Simulation summary

formula & space group & system & method & remark & result \\
\hline
niobium(II) sulfide & P-6m2 & Se$_\text{S}$, with 12.5% selenium & r2SCAN meta-GGA & - & lattice constant a 3.320 Å; lattice constant c 3.340 Å; change in volume per atom 1.988 % \\
Ti$_{3}$NSe & Cmcm & Te$_\text{Se}$, 1 of 6 replaced & r²SCAN+SOC & doubtful: it includes the strain energy of another functional's geometry & substitution energy 1.61 eV \\
Ca$_{2}$Pd$_{2}$Bi & - & (100)-oriented film, roughly 8 angstroms thick, using the ordered phase's crystallographic axes, outermost calcium atoms replaced by magnesium & DFT (PBEsol) & - & mean distance to the nearest neighbour 2.724 Å; height between the outermost atoms 5.993 Å; distance from a replaced site to the nearest atom of the rest of the film 2.614 Å \\
MnPt$_{5}$ & Cmmm & - & HSE06 hybrid DFT & doubtful: it includes the strain energy of another functional's geometry & formation energy -0.42 eV/atom \\
PbBrI & Pnma & (100) surface, 8.7 Å film & HSE06 hybrid DFT & - & calculated band gap 3.44 eV \\
HgTe & F-43m & Fe substituting for Hg, 1 in 16 & N12 & doubtful: the moment doesn't fit the electron count, so bands are partly filled on this k-mesh & net spin moment of the cell 3.743 μB; largest spin moment on one atom 2.822 μB \\
gamma′-TiCo$_{3}$ & - & Ni$_\text{Ti}$, 1 of 8 replaced & r2SCAN meta-GGA & doubtful & density of states within about 0.4 eV of the Fermi level 0.787 states/eV per atom; spin polarisation near the Fermi level -87.60 %; net spin moment of the cell 25.95 μB; largest spin moment on one atom 1.497 μB \\
CsK$_{2}$ScP$_{2}$O$_{8}$ & P-3m1 & neutral H$_\text{i}$, supercell size: 28 atoms & SOGGA & doubtful & net spin moment of the cell 0.058 μB; largest spin moment on one atom 0.047 μB \\